According to PBEsol, MnFe2PtNi2 [P4mm] (remark: doubtful) has a density of states N(E) averaged over approximately EF ± 0.4 eV of 0.954 states/eV per atom and a largest on-site spin moment of 3.170 Bohr magnetons.

According to TASK, rhombohedral La1 Ni2 O6 Ta1 [R3, no. 146] (remark: doubtful) has a mh* (harmonic average over directions) of 5.097 m_0.

According to HSE06, tetragonal Fe1 Hf2 In1 [P4/mmm, no. 123] has a V/N of 18.6 Å³ per atom.

At the rVV10 level, β-KrF2 [P42/mnm] (at 8 GPa) shows a V/N of 16.0 Å³ per atom.